{"formula": "ZrV2S5", "sg": "P-1", "xc": "r2SCAN+rVV10", "remark": "the magnetic order is undecided", "net magnetic moment [μB per atom]": 0.42}